Computed values

According to r2SCAN, LiFeAl2 (P4/mmm) has a cell volume per atom of 13.4 Å3/atom.

At the HSE06+D3 level, Li$_4$P$_2$S$_6$ (P-31m) shows a ΔH$_f$ of -1.06 eV atom⁻¹.

According to HSE06, Rb$_2$CaMg(BO$_3$)$_2$ (P-3m1) has an electronic dielectric constant of 2.80, a lowest optical phonon frequency ω$_{opt}$(Γ) of 77 cm^-1 and an ω$_{max}$(Γ) with LO–TO splitting of 1302 cm^-1.

According to phonons at Γ and the response to a field (r²SCAN+rVV10), ordered AuBr$_{0.5}$Cl$_{0.5}$ (Pmma) (temperature: 300, carriers: holes, doping: 19) has an ε$_s$ (AMSET input) of 6.3 and an effective polar optical phonon energy of 15 meV.

According to r²SCAN+rVV10, BaPb$_3$Se$_4$ (Pm-3m) has a cell volume per atom of 30.8 Å3/atom.

According to the Wannier-Mott model (on r²SCAN's masses and permittivity), Ga$_4$GeSiTe$_2$ (I-4) has an exciton radius in the hydrogenic Wannier-Mott model of 155.7 Å and an E$_b$ (Wannier-Mott) of 0.004 eV.

According to r2SCAN, CaLaGaO$_4$ (Pnma) has a net spin moment of 0.00 Bohr magnetons per atom.

At the r²SCAN+rVV10 level, Cs$_2$AgAlP$_2$ (Ibam) shows a cell volume per atom of 26.8 Å3/atom.